Within ωB97M-V//ωB97X-D3(BJ), electron-attachment-induced dissociation of gaseous PtF into Pt⁻ and a neutral fluorine atom (remark: not checked against measurements; unsure, as CCSD(T) disagrees) is found to have an E_th (thermochemical, 0 K) of 1.87 eV. one Pt atom on substrate-free monolayer 1H-MoS2 with a Mo-centred vacancy complex that includes all six S neighbours, three from each face (where it lands, in a periodic sheet of 74 atoms) was studied in r2SCAN+rVV10, where its HOMO energy relative to the vacuum level on the atom's side equals -5.86 eV and its ε_LUMO relative to E_vac on the atom's side equals -5.55 eV.